Simulation summary

Calculations on wurtzite AlN with 8.33% Mg and 8.33% Si on the cation sublattice (stress-free, one quasi-random Al40Mg4Si4N48 cell, uniform polarization reversal through the layered hexagonal structure) with r2SCAN+rVV10 (remark: not checked against measurements) yield an activation barrier for ferroelectric switching of 220.4 meV per formula unit, a ΔE(reversed − initial), same dopant site occupancy of 2.1 meV per formula unit and a half of the polarisation reversal 2P_s along the c-axis of 135.2 μC/cm². With HSE06 on r2SCAN+rVV10 geometries, we obtain for polar orthorhombic (Pca21) HfO2 with Mg on 3.12% of the cation sites and compensating vacancies on 1.56% of the O sites ((111) film at -3% biaxial strain, one quasi-random Hf31MgO63 cell, lowest unconstrained path found for polarization reversal in 32 formula units) (remark: not checked against measurements; the path passes a structure below both polar states) an activation barrier for ferroelectric switching of 25.5 meV per formula unit. Calculations on polar orthorhombic ZrO2 with Ce substituting for 6.25% of the cations ((001) film at -2% biaxial strain, one quasi-random Zr30Ce2O64 cell, uniform polarization reversal with the polar and spacer layers swapping roles) with HSE06 on r2SCAN+rVV10 geometries (remark: not checked against measurements) yield an activation barrier for ferroelectric switching of 30.8 meV per formula unit. Calculations on polar orthorhombic (Pca21) Hf0.5Zr0.5O2 with Ce on 6.25% of the cation sites ((111) film at 0% biaxial strain, one quasi-random Hf15Zr15Ce2O64 cell, uniform polarization reversal through the tetragonal structure) with HSE06 on r2SCAN+rVV10 geometries (remark: not checked against measurements) yield an activation barrier for ferroelectric switching of 49.8 meV per formula unit.